| crystal | symmetry | case | method | remark | result |
|---|---|---|---|---|---|
| TiMo3Se8 | No. 25 | As substitutional on Se (As_{Se}) (site 3 of 4), sublattice concentration 1/16 | GFN1-xTB (tight binding) | doubtful: it relaxed to a cell whose proportions differ from the given one's by over 8% | average DOS within approximately ±0.4 eV of the Fermi level 0.714 states/eV per atom |
| Hf2Cu3Ga | No. 69 | - | BEEF-vdW | - | average DOS within approximately ±0.4 eV of the Fermi level 0.699 states/eV per atom |
| SrAu6Si | R-3m | - | MACE-MPA-0 (machine-learned potential) | - | elastic modulus C11 122.6 GPa; elastic modulus C12 69.90 GPa; elastic modulus C13 69.98 GPa; elastic modulus C33 89.00 GPa; elastic modulus C44 -0.98 GPa |
| AgCu5 | No. 65 | (010) slab, 10.9 Å slab | r2SCAN+SOC | - | surface energy per unit area 1.8 J m-2 |
| MgZr6Sn | No. 187 | Hf substitutional on Zr (Hf_{Zr}) (site 1 of 2), sublattice concentration 1/18 | SevenNet-0 (machine-learned potential) | - | substitutional energy 0.1 eV |
| chalcopyrite zinc tin arsenide | - | vanadium substitutional on Zn, sublattice concentration 1/8 | r2SCAN meta-GGA | - | net spin magnetic moment per cell 2.926 Bohr magnetons; largest local spin magnetic moment μ_spin 2.268 Bohr magnetons |
| MnWIr6 | No. 187 | - | vdW-DF2 | not the ground state | net magnetization 0.3 Bohr magnetons per atom |
| Sn2CdSeTe2 | No. 5 | - | PET-OMat-S (machine-learned potential) | - | average volume per atom 30 Å3/atom |